First-principles data

When a single Ru adatom on one layer of pseudomorphic Mo on Ru(0001) is calculated with r2SCAN+rVV10 (remark: this method missed its lab check on metal adatoms; the added element's arrangement is assumed), the Eb of the adatom relative to the free atom (negative = bound) is -6.308 eV.
When Si-doped polar orthorhombic (Pca2_1) Hf0.5Zr0.5O2 with Si on 6.25% of the cation sites and uncompensated vacancies on 1.56% of the O sites (0 GPa, Hf15Zr15Si2O63 quasirandom supercell, single configuration, single domain, 1-axis on the long axis, 3-axis on the polarization vector as defined from cubic fluorite) is calculated with LDA (remark: not checked against measurements; uncertain, as one strain is very soft), the 33 component of the piezoelectric strain tensor d is -3.0 pm/V, the 31 component of the piezoelectric strain tensor d is -1.7 pm/V, the 32 component of the piezoelectric strain tensor d is -2.0 pm/V, the 15 component of the piezoelectric strain tensor d is -3.8 pm/V and the 24 component of the piezoelectric strain tensor d is 11.2 pm/V.
We ran r2SCAN ΔSCF on a Zn atom (neighbours O at 1.88, 1.92, 2.03 and 2.16 Å; nearest metal In at 3.09 Å; 3.86 Å from the defect) at an O vacancy (charge +2; the missing O was bonded to 3 In and 1 Zn; nearest metals In at 2.4 Å, In at 2.6 Å, Zn at 2.8 Å, In at 3.2 Å and Zn at 3.3 Å) in low-density a-InGaZnO4 (ρ = 5.24 g/cm³) (remark: not checked against measurements; a learned potential made the glass; includes a lasting rearrangement of the glass; without the cell's charged background, about 0.2 eV higher per unit of positive charge) and found that its Zn 2p chemical shift in binding energy, referenced to the average of all Zn sites in the defect-free film is -0.73 eV.
We ran CCSD(T)//ωB97X-D3(BJ) on gas-phase negative ion formation via e⁻ + HOCH2CH2OH → HOCHCH2OH + H⁻ (parent molecule: ethylene glycol) (remark: not checked against measurements) and found that its thermodynamic threshold energy at 0 K is 3.29 eV.
We ran rev-vdW-DF2 on CH3CH* dissociation into CH3* and CH* on the Al/Ni-terminated NiAl(110) surface and found that its C–C distance at the transition state (breaking bond) is 1.96 angstrom, its rigid-slab imaginary frequency at the first-order saddle point, given as a positive number is 479 1/cm, its q_Bader(ads) at the TS is -1.20 e and its zero-point energy contribution to the forward activation barrier is -0.06 eV.
When a Ru atom (bonded to 6 C, and to 2 Al and 2 Ru of the surface) of intact adsorbed (2,4-dimethylpentadienyl)(ethylcyclopentadienyl)ruthenium on bare RuAl(110) (coverage 1.00 per nm²) is calculated with r2SCAN+rVV10 (remark: partly dissociated, with a bond stretched by over 18%), the minimum bond distance r_min(Ru–C) is 2.15 angstrom, the length of the longest ruthenium–carbon bond is 2.48 angstrom, the length of the shortest bond from ruthenium to surface aluminum is 2.57 angstrom, the longest Ru–Al(surf) bond length is 2.62 angstrom, the shortest bond length Ru-Ru (to the surface) is 2.76 Å and the longest bond length Ru-Ru (to the surface) is 2.88 Å.
We ran ωB97M-V//ωB97X-D3(BJ) on the gas-phase reaction CH3CH2OH + SiCl(OSiH3)3 → HCl + Si(OSiH3)3(OCH2CH3) (second reactant: a molecular model of a chloride; surface modeled: silica) (remark: not checked against measurements) and found that its H(products) − H(reactants) at 298 K is -21.3 kJ/mol, its molar Gibbs energy change on reaction at 100 °C and a pressure of 1 bar is -4.8 kJ/mol, its molar Gibbs energy change on reaction at 200 °C and a pressure of 1 bar is -0.2 kJ/mol, its molar Gibbs energy change on reaction at 300 °C and a pressure of 1 bar is 4.3 kJ/mol and its molar Gibbs energy change on reaction at 400 °C and a pressure of 1 bar is 8.8 kJ/mol.
When an O atom (bonded to 2 In and 1 Zn at 1.96 to 2.09 Å) in a-In–Ga–Zn–O with cation ratio In:Ga:Zn = 2:1:1 (defect-free, melt-quenched sample 4) is calculated with HSE06 on r2SCAN geometries (remark: such values missed their lab check; a learned potential made the glass), the C_Q (e²qQ/h) of ¹⁷O is 5.38 MHz.
We ran rev-vdW-DF2 on H substituting for one Si atom at a depth of 1.5 Å in Si-terminated CoSi2(111) (H sits at the side of the vacancy, whose formation is included) (remark: this method missed its lab check on pure metals; the thin clean slab is slightly more stable with its upper planes slid; metastable, as the impurity lies lower away from the site) and found that its substitution energy (H taken from gaseous ½ H2, Si returned to solid Si) is 2.24 eV and its segregation energy E_seg with respect to the same type of site at a depth of 6.1 Å (negative if this site is favoured) is 0.10 eV.
When gas-phase OH⁺ formation via e⁻ + TaF3(OH) → TaF3 + OH⁺ + 2e⁻ is calculated with CCSD(T)//ωB97X-D3(BJ) (remark: not checked against measurements), the thermodynamic threshold energy at 0 K is 17.57 eV.
We ran r2SCAN-D4/SMD//B3LYP-D4 with no outer waters on the aqueous conversion of [Hf(C2H3O2)2(OH)2(H2O)2] (pentagonal bipyramidal, singlet, ligand bound by 3 carboxyl O) to [Hf(C2H3O2)2(OH)2(H2O)] (pentagonal bipyramidal, singlet, ligand bound by 4 carboxyl O) (balanced by liquid water; ligand, in any protonation state: acetate) (remark: not checked against measurements) and found that its standard Gibbs energy change (ΔG°, 25 °C) is 5.8 kJ/mol.
When the reaction N-[C2H6ClSi]* + MoO2Cl2 → N-MoOCl2(O[C2H6ClSi])* at a full inhibitor layer of dichlorodimethylsilane (bound by SiMe2Cl2 + H* → SiC2H6Cl* + HCl; 2.6 per nm²), less one molecule per cell, on a-Si3N4 with 4.3 NH2/nm² and 4.3 NH/nm² (in-plane cell area 1.16 nm², pressure of the gas 10 Pa) is calculated with transition-state theory on optB88-vdW//r2SCAN+rVV10 (remark: not checked against measurements; its edge-sharing tetrahedra may be unusually reactive; one patch of a glass that a learned potential made; the slab has a lower form; with estimated vibrations), the lg(r_net / s⁻¹) per site, competing pathways excluded, T = 250 °C is -14.2, the lg(r_net / s⁻¹) per site, competing pathways excluded, T = 400 °C is -11.1 and the lg(r_net / s⁻¹) per site, competing pathways excluded, T = 550 °C is -9.4.
When gaseous Co(CO)(NO)⁺ (doublet, cation of: carbonyl(nitrosyl)cobalt) is calculated with ωB97X-D3(BJ), the q_Hirshfeld(Co) is 0.51 e, the Hirshfeld fragment charge of CO is 0.25 e, the Hirshfeld charge on the nitrosyl ligand is 0.24 e, the Co Hirshfeld spin population is 1.87, the spin population (Hirshfeld) of coordinated CO is 0.00 and the Hirshfeld spin population on the nitrosyl ligand is -0.87.
We ran LAK on HfRhSi (space group Pnma) (r2SCAN structure, axes b < a < c) and found that its average Fermi velocity is 2.93 ×10⁵ m/s.
We ran r2SCAN+SOC on α-ThSi2-type lanthanum digermanide (space group I4_1/amd) (r2SCAN-optimized geometry) and found that its average Fermi velocity is 6.91 ×10⁵ m/s.
We ran PBEsol on a TiO2/SiO2 superlattice (rutile phase, (101) stacking) (stress-free stack of alternating 2- and 1-cation-plane slabs, P21/c, ideal rutile coordinate system, evaluated for one domain at 0 K and constant strain) (remark: the same calculation in r2SCAN+rVV10 missed its lab check; undoped rutile TiO2 comes out much too soft) and found that its effective dielectric permittivity across the layers for a field swing of ±1 MV/cm is 39.3, its P(1 MV/cm) − P(0) normal to the layers is 3.39 μC/cm² and its dielectric energy density under a field of 1 MV/cm applied normal to the layers is 1.69 J/cm³.
We ran PBEsol on w-Al0.75Sc0.25N with 6.25% Si and 2.08% compensating vacancies on the cation sublattice ((0001) growth plane, +3% biaxial strain, one quasi-random Al32Sc12Si3N48 simulation cell, free of domain walls) (remark: the same calculation in r2SCAN+rVV10 missed its lab check; functionals disagree widely) and found that its d33,f along the film normal is 35.68 pm/V.
We ran r2SCAN+rVV10 on the reaction H(surface) + 1/2 Br2(g) → Br(surface) + 1/2 H2(g) on Br-exchanged Si(110):H (one H per top Si atom) with 7.2 H per nm² converted to Br (1.25 nm² surface cell) (remark: this method missed its lab check on metals; a rebuilt layer, which a real surface needn't reach) and found that its average reaction energy from zero to this coverage is -1.24 eV.
When a pair of neutral O and Zn atoms in vacuum (lowest of the calculated electronic states) is calculated with scalar-relativistic r2SCAN, the energy of the next electron configuration found above the lowest at 1.5 Å separation is 0.91 eV and the energy of the next electron configuration found above the lowest at 1.6 Å separation is 0.48 eV.
When MoSi2(s) growth from the gas-phase reactants MoI4 + 9 SiH2Cl2 with SiI4, 6 SiHCl3 and 6 H2 as gaseous by-products is calculated with CCSD(T) with measured sublimation enthalpies and rev-vdW-DF2's formation energy of the solid, the reaction enthalpy ΔH at T = 298 K is -4.71 eV.
We ran harmonic transition-state theory on rev-vdW-DF2 on the H-elimination step cyclo[C(O)CH2CHCHCHCHCHCH]* → cyclo[C(O)CHCHCHCHCHCHCH]* + H* on an Cu(111) slab (remark: this method missed its lab check on barriers) and found that its log₁₀ of the forward rate constant kf (s⁻¹) at 200 °C is 3.3, its log₁₀ of the forward rate constant kf (s⁻¹) at 300 °C is 5.1, its log₁₀ of the forward rate constant kf (s⁻¹) at 400 °C is 6.4, its log10(k_rev/s⁻¹) at 300 °C, per site at unit coverages is 5.7 and its log10 of the reactive sticking coefficient at 300 °C is -3.2.
When the reaction [C4H8O]H* + Hf(NMe2)4 → [C4H8O]Hf(NMe2)3* + HNMe2 (Hf(NMe2)4 = tetrakis(dimethylamido)hafnium) at a full inhibitor layer of butanal (bound by butanal + H* → C4H9O*; 3.0 per nm²) on hydroxylated m-ZrO2(-111) with 4.5 bridging OH/nm² (in-plane cell area 1.33 nm², pressure of the gas 10 Pa) is calculated with transition-state theory on rev-vdW-DF2//r2SCAN+rVV10 (remark: not checked against measurements; from a constrained structure, not a true saddle; the top may be a constrained point on the way into the layer; with estimated vibrations), the lg(r_net / s⁻¹) per site, competing pathways excluded, T = 150 °C is -11.4, the lg(r_net / s⁻¹) per site, competing pathways excluded, T = 250 °C is -10.7 and the lg(r_net / s⁻¹) per site, competing pathways excluded, T = 350 °C is -10.1.
When the reaction Al(NMe2)2* + F* → Al vacancy + AlF(NMe2)2(g) at a top Al atom (originally bonded to 3 F and 3 O) on fluorinated α-Al2O3 (0001) surface with an F coverage of 10.2 nm⁻² (restructured surface, 1.37 nm² supercell) is calculated with r2SCAN+rVV10 (remark: not checked against measurements; the starting site has a lower form; the surface has many rebuilt forms, and lower ones may exist), the ΔE_des of the etch product is 6.11 eV.
When Sr3Ti2O7 (Ruddlesden-Popper) (I4/mmm phase under -0.5% (001) epitaxial strain, Ruddlesden-Popper aristotype axes chosen so that a ≤ b) is calculated with PBEsol (remark: the same calculation in PBEsol on the r2SCAN+rVV10 structure missed its lab check), the a-axis high-frequency permittivity ε∞ is 5.55, the relative permittivity at optical frequencies for E ∥ b is 5.55 and the ε∞ (E ∥ c) is 5.25.